alpha-Al₂O₃ in R3̄c, pair made of Al-site Ca and O-site F, charge +2, spin 1, about C1 symmetry, nucleus: Al with 6 O at 1.80 to 2.04 Å, 6.44 Å from the atom with the most spin by HSE06 (remark: the isotropic part lacks core polarization) => ²⁷Al isotropic hyperfine coupling constant -7.75 MHz, b(²⁷Al) = (A∥ − A_iso)/2 -0.33 MHz
Al1 N1, pair made of Al-site Sc and a vacancy on the Al sublattice, charge -1, spin 1, about Cs symmetry, nucleus: Al with 4 N at 1.87 to 1.90 Å, 1.87 Å from the atom with the most spin, mean of 2 alike by HSE06 (remark: the isotropic part lacks core polarization) => ²⁷Al isotropic hyperfine coupling constant -14.2 MHz, b(²⁷Al) = (A∥ − A_iso)/2 0.57 MHz